First-principles data

Q: What does SevenNet-0 (machine-learned potential) give for orthorhombic As1 Be6 Bi1 P2 [Fmm2] (remark: doubtful: the cell and its end members may not have kept one structure)?
A: The excess enthalpy over a mechanical mixture of Pmm2 Be<sub>3</sub>PAs and Pmm2 Be<sub>3</sub>PBi is -17.15 meV/atom.